Simulation summary

At the DFT (r2SCAN) level, a (001) slab of CsAgTeS3 in P2_1/c (film 8.2 angstroms in thickness) shows an electron affinity of 2.75 eV.

According to hybrid DFT (HSE06), a (110) slab of Ra2CaSeO6 in Fm-3m (film 8.8 angstroms in thickness) has an electron affinity of 2.90 eV.

According to HISS, a sheet of Ga2Se3 in C2/m (1 layer) has an electron affinity of 3.59 eV.

At the DFT-PBEsol level, a (010) slab of Ca2AlBiO6 in P2_1/c (film 8.4 angstroms in thickness) shows an electron affinity of 5.35 eV.